When AgPbBr3 (Pm) is calculated with r2SCAN, the lattice parameter a is 6.019 angstrom, the lattice parameter b is 4.448 angstrom and the unit-cell edge length c is 7.514 angstrom. When Ga<sub>2</sub>Mo<sub>3</sub>TiC<sub>2</sub> (P3m1) is calculated with r2SCAN, the lattice parameter a is 3.052 angstrom, the unit-cell edge length c is 13.12 angstrom, the volumetric mass density is 7.834 g/cc, the mean nearest-neighbour (NN) spacing is 2.267 angstrom and the shortest interatomic contact is 2.096 angstrom. We ran PBEsol on a thin film exposing the (110) face of PtSi (with a thickness of about 8 Å) and found that its lattice parameter a is 5.925 angstrom, its lattice parameter b is 6.642 angstrom, its mean nearest-neighbour (NN) spacing is 2.358 angstrom and its thickness between the outermost atoms is 6.717 angstrom. When Ca substituting for Mg in MgC2O4 (P21/c) (1 in 4) is calculated with HSE06, the lattice parameter a is 5.553 angstrom, the lattice parameter b is 5.168 angstrom, the unit-cell edge length c is 6.215 angstrom, the average of the 6 shortest interatomic distances from the doping site is 2.336 angstrom and the volume change per atom is 5.705 %. We ran r2SCAN on a substitutional Au impurity at the As site in NbAs (I4<sub>1</sub>md) (1/18 substitution) and found that its lattice parameter a is 3.464 angstrom, its unit-cell edge length c is 11.83 angstrom, its average of the 6 shortest interatomic distances from the doping site is 2.717 angstrom and its volume change per atom is 0.836 %. When Al<sub>2</sub>Cr (I4<sub>1</sub>/amd) is calculated with r2SCAN, the lattice parameter a is 3.848 angstrom, the unit-cell edge length c is 23.76 angstrom, the volumetric mass density is 4.001 g/cc, the mean nearest-neighbour (NN) spacing is 2.687 angstrom and the shortest interatomic contact is 2.667 angstrom. We ran r2SCAN on GeGa<sub>4</sub>Se<sub>7</sub> (Pc) and found that its lattice parameter a is 7.564 angstrom, its lattice parameter b is 6.780 angstrom and its unit-cell edge length c is 13.12 angstrom. We ran r2SCAN on a substitutional Zr impurity at the Nb site in NbBiBa<sub>2</sub>O<sub>6</sub> (I4/m) (1/4 substitution) and found that its lattice parameter a is 6.030 angstrom, its unit-cell edge length c is 8.682 angstrom, its average of the 6 shortest interatomic distances from the doping site is 2.091 angstrom and its volume change per atom is 0.157 %. When Co<sub>7</sub>Ir<sub>5</sub> (Pmm2) is calculated with r2SCAN, the lattice parameter a is 2.666 angstrom, the lattice parameter b is 4.186 angstrom and the unit-cell edge length c is 13.41 angstrom. We ran r²SCAN+rVV10 on a substitutional Sb impurity at the S site in 1T-PtS<sub>2</sub> (x_Sb = 8.33%) and found that its lattice parameter a is 3.616 angstrom, its unit-cell edge length c is 4.821 angstrom, its average of the 3 shortest interatomic distances from the doping site is 2.609 angstrom and its volume change per atom is -2.542 %. We ran r²SCAN+D3(BJ) on a substitutional Zr impurity at the Ti site in TiCl<sub>2</sub> (Fmm2) (1/12 substitution) and found that its lattice parameter a is 3.264 angstrom, its lattice parameter b is 12.61 angstrom, its unit-cell edge length c is 5.634 angstrom, its average of the 6 shortest interatomic distances from the doping site is 2.539 angstrom and its volume change per atom is 1.179 %. We ran r2SCAN on Zr substituting for Ta in TaAs2 (C2/m) (10% Zr) and found that its lattice parameter a is 9.401 angstrom, its lattice parameter b is 3.409 angstrom, its unit-cell edge length c is 7.847 angstrom, its average of the 11 shortest interatomic distances from the doping site is 2.908 angstrom and its volume change per atom is 0.995 %. We ran r2SCAN on In substituting for Sn (site 2 of 3) in Sn3Ge11 (R3m) (1 in 9) and found that its lattice parameter a is 4.146 angstrom, its unit-cell edge length c is 71.63 angstrom, its average of the 4 shortest interatomic distances from the doping site is 2.589 angstrom and its volume change per atom is -0.143 %. When PtKRbTe<sub>2</sub> (Imm2) is calculated with HSE06, the lattice parameter a is 4.005 angstrom, the lattice parameter b is 8.088 angstrom and the unit-cell edge length c is 10.62 angstrom. We ran PBEsol on TiMnFePt (F-43m) and found that its lattice parameter a is 5.987 angstrom. When a substitutional Al impurity at the Ge site (site 2 of 3) in Ni<sub>3</sub>AgY<sub>2</sub>Ge<sub>4</sub> (C222) (1/12 substitution) is calculated with PBEsol, the lattice parameter a is 5.748 angstrom, the lattice parameter b is 5.764 angstrom, the unit-cell edge length c is 9.837 angstrom, the average of the 4 shortest interatomic distances from the doping site is 2.381 angstrom and the volume change per atom is -0.009 %. We ran r²SCAN+rVV10 on Te substituting for At in PbAt2 (C2/m) (1 in 24) and found that its lattice parameter a is 7.901 angstrom, its lattice parameter b is 4.585 angstrom, its unit-cell edge length c is 7.745 angstrom, its average of the 3 shortest interatomic distances from the doping site is 3.072 angstrom and its volume change per atom is -1.723 %. When BiRhSr (P2<sub>1</sub>/m) is calculated with r2SCAN, the lattice parameter a is 5.733 angstrom, the lattice parameter b is 4.590 angstrom, the unit-cell edge length c is 7.124 angstrom, the volumetric mass density is 7.339 g/cc, the mean nearest-neighbour (NN) spacing is 2.794 angstrom and the angle between the a and c axes of the conventional cell is 105.4 °. When Sn substituting for Cr (site 1 of 2) in MnCr2GeTe6 (R3) (1 in 6) is calculated with PBEsol, the lattice parameter a is 6.916 angstrom, the unit-cell edge length c is 18.64 angstrom, the average of the 6 shortest interatomic distances from the doping site is 3.058 angstrom and the volume change per atom is 3.139 %. We ran HSE06 on a substitutional Bi impurity at the As site in SnBe<sub>2</sub>SiAs<sub>4</sub> (I-4) (x_Bi = 5%) and found that its lattice parameter a is 5.496 angstrom, its unit-cell edge length c is 11.02 angstrom, its average of the 4 shortest interatomic distances from the doping site is 2.581 angstrom and its volume change per atom is 1.737 %. We ran r2SCAN on BeHg2Te3 (P3m1) and found that its lattice parameter a is 4.424 angstrom and its unit-cell edge length c is 22.03 angstrom. When VSr<sub>3</sub>N<sub>3</sub> (Cmcm) is calculated with HSE06, the lattice parameter a is 8.869 angstrom, the lattice parameter b is 10.84 angstrom and the unit-cell edge length c is 5.399 angstrom. We ran PBEsol on a substitutional Li impurity at the In site (site 1 of 2) in super-Cmcm InSb (1/12 substitution) and found that its lattice parameter a is 6.002 angstrom, its lattice parameter b is 6.151 angstrom, its unit-cell edge length c is 17.38 angstrom, its average of the 8 shortest interatomic distances from the doping site is 3.118 angstrom and its volume change per atom is -1.870 %. We ran PBEsol on CuAs<sub>3</sub>O<sub>8</sub> (C2/m) and found that its lattice parameter a is 8.107 angstrom. When P substituting for B in beta-WB (Cmcm) (25% P) is calculated with r2SCAN, the lattice parameter a is 3.243 angstrom, the lattice parameter b is 8.338 angstrom, the unit-cell edge length c is 3.339 angstrom, the average of the 2 shortest interatomic distances from the doping site is 2.268 angstrom and the volume change per atom is 9.076 %. We ran HSE06 on a substitutional S impurity at the O site (site 1 of 4) in ZnNa<sub>2</sub>GeO<sub>4</sub> (Pc) (1/16 substitution) and found that its lattice parameter a is 5.482 angstrom, its lattice parameter b is 5.592 angstrom, its unit-cell edge length c is 8.997 angstrom, its average of the 2 shortest interatomic distances from the doping site is 2.229 angstrom and its volume change per atom is 3.514 %. We ran HSE06 on a substitutional Sb impurity at the Sc site in scheelite VScO<sub>4</sub> (1/4 substitution) and found that its lattice parameter a is 4.893 angstrom, its unit-cell edge length c is 10.88 angstrom, its average of the 8 shortest interatomic distances from the doping site is 2.369 angstrom and its volume change per atom is 4.577 %. When a substitutional Sb impurity at the Bi site in Bi<sub>2</sub>Sc<sub>2</sub>La<sub>2</sub>P (I4/mmm) (1/10 substitution) is calculated with r2SCAN, the lattice parameter a is 4.889 angstrom, the unit-cell edge length c is 16.84 angstrom, the average of the 9 shortest interatomic distances from the doping site is 3.354 angstrom and the volume change per atom is -0.336 %. We ran r2SCAN on a substitutional Cu impurity at the Au site (6-fold site) in In<sub>2</sub>ZnAu<sub>7</sub>Sb<sub>2</sub> (Fmmm) (1/14 substitution) and found that its lattice parameter a is 5.619 angstrom, its lattice parameter b is 5.618 angstrom, its unit-cell edge length c is 32.93 angstrom, its average of the 6 shortest interatomic distances from the doping site is 2.729 angstrom and its volume change per atom is -1.319 %. When Cl substituting for O (4-fold site) in hexagonal Gd2O3 (P-3m1) (1 in 18) is calculated with PBEsol, the lattice parameter a is 3.756 angstrom, the unit-cell edge length c is 5.907 angstrom, the average of the 4 shortest interatomic distances from the doping site is 2.586 angstrom and the volume change per atom is 4.213 %. When a substitutional Fe impurity at the Rh site (14-fold site) in Pt<sub>3</sub>RhSc<sub>3</sub> (R-3) (1/4 substitution) is calculated with r2SCAN, the lattice parameter a is 12.17 angstrom, the unit-cell edge length c is 5.601 angstrom, the average of the 14 shortest interatomic distances from the doping site is 2.929 angstrom and the volume change per atom is -0.294 %. We ran r2SCAN on a substitutional S impurity at the Se site (site 1 of 4) in Al<sub>2</sub>Zn<sub>3</sub>Se<sub>6</sub> (R3) (1/24 substitution) and found that its lattice parameter a is 6.855 angstrom, its unit-cell edge length c is 19.27 angstrom, its average of the 4 shortest interatomic distances from the doping site is 2.374 angstrom and its volume change per atom is -0.758 %.